Pb2Se5 (No. 1), K(i)
functional: the study of a defect (r²SCAN+rVV10, against HSE06's band edges)
defect formation energy at mid-gap under the most favorable growth conditions: 0.87 eV
ΔEf of the interstitial (EF at mid-gap, μ of the pure element): -1.57 eV